pristine molybdenum (110) substrate, surface Mo atom (bonded to 10 Mo, and to 2 C of the adsorbate; 0.1 Å below the adsorbate-free surface's top heavy atom) beside intact adsorbed Cr(CO)6, areal coverage of 0.89 per square nanometer | RPBE ΔSCF on r²SCAN+rVV10 geometries (remark: its lab check passed, but had no case like this) | Mo 3d5/2 core-level binding energy relative to EF (calibrated against one experimental peak) 227.48 eV | Mo 3d5/2 chemical shift referenced to the substrate's own Mo 3d5/2 line -0.41 eV